We ran DFT (PBE) on Hg3Tl (Pm-3m) (remark: doubtful) and found that its average Fermi velocity is 12.23 10⁵ m/s. We ran PET-MAD-S 1.6 (machine-learned potential) on NbO6Sr2Ti (P4/mmm) (+1.6% biaxial strain in the (100) plane) and found that its cell volume per atom is 12.8 A^3/atom. We ran RPBE on C3Si3Sn2 (P3m1) and found that its formation energy is 0.43 eV/atom. We ran PBEsol+SOC on B2 IrLu (-0.5% biaxial strain in the (001) plane) (remark: doubtful) and found that its DOS near EF (about ±0.2 eV) is 0.197 states/eV per atom and its average Fermi velocity is 2.281 10⁵ m/s. We ran LDA (VWN) on cubic perovskite cesium germanium tribromide and found that its hole effective mass (harmonic mean over directions) is 0.060 m₀. We ran DFT (PBEsol) on C4GePb5 (R3m) (at 5 GPa) and found that its DOS near EF (about ±0.2 eV) is 0.190 states/eV per atom. When SrC2-II (C2/c) is calculated with DFT-LDA, the hole effective mass (harmonic mean over directions) is 2.711 m₀. When BrCsIK (P4mm) (+2% biaxial strain in the (100) plane, other dimensions held) is calculated with DFT (PBEsol), the calculated band gap Eg is 3.88 eV. When In5Au2Sb7 (R3m) is calculated with DFT (PBE), the cell volume per atom is 34.8 A^3/atom. We ran DFT-LDA on Al2As5B2In4Sb3 (Amm2) (+3.38% shear strain between [100] and [010]) and found that its strain energy is 1.837 meV atom⁻¹ and its shearing stress is 0.725 GPa. We ran r2SCAN meta-GGA on HgSeTe7Zn7 (Pm) (-2% uniaxial strain along [001]) and found that its longest Te–X distance (X = first-shell neighbor) is 2.772 Å and its avg. transverse strain εT is 0.483 %. We ran RPBE on Ni3Pt2RuSi3 (Amm2) (remark: doubtful: it includes the strain energy of another functional's geometry) and found that its formation energy is -0.50 eV/atom.